| crystal | space group | case | theory | calculated band gap [eV] | observed |
|---|---|---|---|---|---|
| wurtzite aluminum phosphide | P6_3mc | (11-20)-oriented surface, 9.7 Å film | PBE0@PBE | 3.26 | bulk AlP (phase not stated): band gap 2.45 eV (approximate) |